DFT results

LAK on r2SCAN geometries gives an O atom (bonded to 3 In and 1 Ga at 1.93 to 2.53 Å) in amorphous phase of In-Ga-Zn-O with 2:2:1 cation stoichiometry (defect-free, melt-quenched sample 6) (remark: such values missed their lab check; a learned potential made the glass) a quadrupole coupling C_Q of ¹⁷O of 3.19 MHz.

r2SCAN with semicore states gives an O atom (bonded to 1 In, 1 Ga and 1 Zn at 1.78 to 2.13 Å) in amorphous InGaZnO4 of low density (4.75 g/cm³) (defect-free, quenched sample 6) (remark: such values missed their lab check; a learned potential made the glass) a quadrupole coupling C_Q of ¹⁷O of 5.25 MHz.

HSE06 on r2SCAN geometries predicts that an O atom (bonded to 4 In; 3.57 Å from the defect) at interstitial H (charge +1; as a hydroxyl; nearest metals In at 2.6 Å, In at 2.6 Å, In at 2.8 Å, In at 2.9 Å and In at 3.1 Å) in amorphous In-Ga-Zn oxide (In:Ga:Zn = 3:1:1) (remark: such values missed their lab check; a learned potential made the glass) has a quadrupole coupling C_Q of ¹⁷O of 2.57 MHz.

r2SCAN meta-GGA gives an O atom (bonded to 1 In and 3 Zn; 2.58 Å from the defect) at an O vacancy holding one H (charge -1; as H on metal; the missing O was bonded to 1 In and 2 Zn; nearest metals Zn at 1.6 Å, Zn at 1.9 Å, In at 2.0 Å, Zn at 3.0 Å and Zn at 3.1 Å) in amorphous phase of In-Ga-Zn-O with 1:1:2 cation stoichiometry (remark: such values missed their lab check; a learned potential made the glass; it may ionize in a larger cell; metals trap two of the electrons, and in HSE06 such forms are almost never as stable as charge +1; the sign means little, as η is near 1) a quadrupole coupling C_Q of ¹⁷O of 2.07 MHz and a field-gradient asymmetry η of 0.94.

LAK on r2SCAN geometries predicts that an O atom (bonded to 2 Ga and 1 Zn; 2.53 Å from the defect) at an O vacancy holding two H (charge 0; as two H on metals; the missing O was bonded to 2 Ga and 2 Zn; nearest metals Ga at 1.9 Å, Zn at 2.3 Å, Zn at 2.7 Å, Zn at 3.0 Å and Ga at 3.0 Å) in amorphous GaZnO_x (Ga/Zn = 1/1) (remark: such values missed their lab check; a learned potential made the glass) has a quadrupole coupling C_Q of ¹⁷O of 4.31 MHz.

HSE06 on r2SCAN geometries predicts that an O atom (bonded to 3 In; 3.36 Å from the defect) at interstitial H (charge +1; as a hydroxyl; nearest metals In at 2.6 Å, Ga at 2.6 Å, In at 2.6 Å, Ga at 2.6 Å and In at 2.9 Å) in amorphous In-Ga-Zn oxide (In:Ga:Zn = 2:1:1) (remark: such values missed their lab check; a learned potential made the glass; includes a lasting rearrangement of the glass) has a quadrupole coupling C_Q of ¹⁷O of 6.22 MHz.

r2SCAN meta-GGA predicts that an O atom (bonded to 2 Ga and 2 Zn; 3.40 Å from the defect) at interstitial H (charge -1; as H on metal; nearest metals Zn at 1.8 Å, In at 1.8 Å, Zn at 3.0 Å, Ga at 3.0 Å and In at 3.0 Å) in amorphous phase of In-Ga-Zn-O with 2:1:2 cation stoichiometry (remark: such values missed their lab check; a learned potential made the glass; usually not the lowest form at this charge; includes a lasting rearrangement of the glass) has a quadrupole coupling C_Q of ¹⁷O of -3.11 MHz and a field-gradient asymmetry η of 0.56.

HSE06 on r2SCAN geometries gives an O atom (bonded to 1 In and 3 Zn; 2.48 Å from the defect) at an O vacancy holding one H (charge -1; as H on metal; the missing O was bonded to 1 In, 1 Ga and 1 Zn; nearest metals Ga at 1.7 Å, In at 2.1 Å, Zn at 2.5 Å, Ga at 2.9 Å and Ga at 3.1 Å) in amorphous phase of In-Ga-Zn-O with 1:2:1 cation stoichiometry (remark: such values missed their lab check; a learned potential made the glass; it may ionize in a larger cell; metals trap two of the electrons, and in HSE06 such forms are almost never as stable as charge +1) a quadrupole coupling C_Q of ¹⁷O of 2.12 MHz.

HSE06 on r2SCAN geometries predicts that an O atom (bonded to 3 In and 1 Zn; 3.20 Å from the defect) at an O vacancy (charge +2; the missing O was bonded to 3 In; nearest metals In at 1.9 Å, In at 2.2 Å, In at 2.6 Å, In at 3.5 Å and In at 3.7 Å) in amorphous In-Ga-Zn oxide (In:Ga:Zn = 10:1:1) (remark: such values missed their lab check; a learned potential made the glass; the structure isn't a minimum in HSE06; includes a lasting rearrangement of the glass) has a quadrupole coupling C_Q of ¹⁷O of -3.16 MHz.

HSE06 on r2SCAN geometries predicts that an O atom (bonded to 1 In and 2 Zn; to 1 In and 3 Zn without the defect; 3.29 Å from the defect) at interstitial H (charge -1; as a hydroxyl; nearest metals Zn at 2.3 Å, Zn at 2.3 Å, Zn at 2.4 Å, Zn at 2.5 Å and Zn at 2.7 Å) in amorphous InZnO_x (In/Zn = 1/3) (remark: such values missed their lab check; a learned potential made the glass; it may ionize in a larger cell; metals trap two of the electrons, and in HSE06 such forms are almost never as stable as charge +1; includes a lasting rearrangement of the glass) has a quadrupole coupling C_Q of ¹⁷O of 4.51 MHz.

LAK on r2SCAN geometries predicts that an O atom (bonded to 1 In and 2 Ga; to 2 In and 1 Ga without the defect; 2.08 Å from the defect) at an O vacancy holding one H (charge +1; as H on metal; the missing O was bonded to 2 In and 2 Ga; nearest metals Ga at 1.8 Å, Ga at 2.2 Å, In at 2.3 Å, In at 2.7 Å and Ga at 3.5 Å) in amorphous InGaO_x (In/Ga = 1/2) (remark: such values missed their lab check; a learned potential made the glass; includes a lasting rearrangement of the glass) has a quadrupole coupling C_Q of ¹⁷O of 4.10 MHz.

HSE06 on r2SCAN geometries gives an O atom (bonded to 2 In and 1 Ga; 2.97 Å from the defect) at interstitial H (charge +1; as a hydroxyl; nearest metals In at 2.5 Å, In at 2.7 Å, Ga at 3.0 Å, In at 3.2 Å and In at 3.3 Å) in amorphous phase of In-Ga-Zn-O with 1:4:1 cation stoichiometry (remark: such values missed their lab check; a learned potential made the glass) a quadrupole coupling C_Q of ¹⁷O of 4.73 MHz.

r2SCAN meta-GGA predicts that an O atom (bonded to 3 In and 1 Zn; 2.69 Å from the defect) at interstitial H (charge +1; as a hydroxyl; nearest metals In at 2.5 Å, In at 2.7 Å, In at 2.7 Å, Zn at 2.8 Å and Zn at 2.9 Å) in amorphous InZnO_x (In/Zn = 1/1) (remark: such values missed their lab check; a learned potential made the glass; includes a lasting rearrangement of the glass) has a quadrupole coupling C_Q of ¹⁷O of 2.08 MHz and a field-gradient asymmetry η of 0.83.

LAK on r2SCAN geometries predicts that an O atom (bonded to 1 In and 4 Zn; 3.12 Å from the defect) at an O vacancy holding one H (charge -1; as H on metal; the missing O was bonded to 1 In, 1 Ga and 2 Zn; nearest metals Zn at 1.6 Å, In at 1.6 Å, Zn at 2.1 Å, Zn at 2.4 Å and Ga at 2.9 Å) in amorphous In-Ga-Zn oxide (In:Ga:Zn = 1:1:4) (remark: such values missed their lab check; a learned potential made the glass; it may ionize in a larger cell; metals trap two of the electrons, and in HSE06 such forms are almost never as stable as charge +1) has a quadrupole coupling C_Q of ¹⁷O of -2.38 MHz.

HSE06 on r2SCAN geometries gives an O atom (bonded to 2 In, 1 Ga and 1 Zn; 3.65 Å from the defect) at interstitial H (charge -1; as a hydroxyl; nearest metals Ga at 2.4 Å, Zn at 2.5 Å, Zn at 2.5 Å, In at 2.5 Å and Zn at 2.6 Å) in amorphous phase of In-Ga-Zn-O with 2:1:3 cation stoichiometry (remark: such values missed their lab check; a learned potential made the glass; it may ionize in a larger cell; metals trap two of the electrons, and in HSE06 such forms are almost never as stable as charge +1; includes a lasting rearrangement of the glass) a quadrupole coupling C_Q of ¹⁷O of 2.77 MHz.